DFT results

DFT (PBEsol) predicts that BaCd2In2 [I4/mmm] (wavelength: 300, thickness: 10) has a C* value in CIELAB colour space of 6, a solar absorptance α_s (flat surface) of 36 %, a visible light transmission (VLT) at 10 nm film thickness of 25 %, a spectral width of the hyperbolic region of 0.00 eV and a reflectivity difference ΔR between polarisations at λ = 300 nm of 6 points.